With DFT-HSE06, we obtain for the (10-10) surface of Y3Au5 (P-62m) (12.6 Å film) a work function of 3.4 eV.
With DFT-r2SCAN, we obtain for the (100) BaNiO2 surface (Cmcm) (8.4 Å thick film) an EA of 3.2 eV.
With MACE-MPA-0 (machine-learned potential), we obtain for the (010) GdSeO3Cl surface (Pnma) (3.5 Å thick film) a surface energy γ of 0.5 J/m².
With r²SCAN+rVV10, we obtain for the (0001) Ti4Ir2Co surface (R-3m) (13.8 Å thick film) a work function of 3.1 eV.
Calculations on Hf2Al (P63/mmc) with DFT-HSE06 yield a bulk modulus B0 of 118 GPa.
With r²SCAN+SOC, we obtain for a Pb substitutional on Nb (PbNb) in HfNb2Mo8 (C2/m) (with 25% lead) a density of states N(E) averaged over approximately EF ± 0.4 eV of 0.620 states/eV per atom.
Calculations on a neutral Fe monovacancy (VFe) (site 3 of 3) in Fe3PtNi4 (Pmmm) (calculated in a cell of 32 atoms) with DFT-r2SCAN yield a density of states N(E) averaged over approximately EF ± 0.4 eV of 0.701 states/eV per atom, an electron spin polarization in an energy window around EF of -57.08 %, a total spin moment per cell of 46.26 Bohr magnetons and a largest local magnetic moment (spin contribution) of 3.225 Bohr magnetons.
Calculations on a Si substitutional on As (SiAs) in CaPd2PAs (I4mm) (1 in every 9 substituted) with DFT-HSE06 yield a density of states N(E) averaged over approximately EF ± 0.4 eV of 0.306 states/eV per atom.
With EAM (force field), we obtain for Ti2MoWCo6Pt6 (I-42m) an average volume per atom of 14 A^3/atom.
Calculations on Au2InSn3 (P-6m2) with DFT-HSE06 yield a density of states N(E) averaged over approximately EF ± 0.4 eV of 0.407 states/eV per atom.
With DFT-r2SCAN, we obtain for a Cu substitutional on In (CuIn) in epsilon-indium sulfide (1 in every 12 substituted) a total spin moment per cell of 2 Bohr magnetons and a largest local magnetic moment (spin contribution) of 0.575 Bohr magnetons.
With DFT-r2SCAN, we obtain for the (001) MnPt3Cu surface (Cmcm) (3.9 Å thick film) (remark: not the ground state) an average nearest-neighbor distance of 2.580 angstrom, a distance between the top and bottom atomic planes of the slab of 2.410 angstrom and a smallest interatomic separation of 2.540 angstrom.
Calculations on neutral antisite As on the Ga sublattice (AsGa) (site 3 of 3) in In4Ga3PAs6 (P1) (calculated in a cell of 28 atoms) with WC yield a theoretical energy gap between occupied and unoccupied states of 0.082 eV.
With DFT (LDA), we obtain for a neutral In monovacancy (VIn) (6-fold site) in MgIn5Se8 (I-4m2) (calculated in a cell of 28 atoms) a density of states N(E) averaged over approximately EF ± 0.4 eV of 0.423 states/eV per atom.
Calculations on Ag4Al5 (P-1) with DFT-PBEsol yield an average volume per atom of 16 A^3/atom.
With PET-OMat-S+D3(BJ) (machine-learned potential), we obtain for Cs2InBr5 (I4mm) a modulus of rigidity (Hill average) of 3.33 GPa, a polycrystalline Young's modulus (Hill) of 9.03 GPa, an elastic stiffness c11 of 14.14 GPa, an elastic stiffness c12 of 7.40 GPa, an elastic stiffness c13 of 9.22 GPa and an elastic stiffness c33 of 13.54 GPa.